Calculated properties

a-InGaZnO4 at a low density of 4.75 g/cm³, In atom (bonded to 5 O at 1.99 to 2.41 Å), sample 2, generated by quenching, no defect introduced | r2SCAN (remark: such values missed their lab check, which had only other elements; a learned potential made the glass) | ¹¹⁵In quadrupolar coupling constant C_Q: -324 MHz | electric-field-gradient (EFG) asymmetry η: 0.39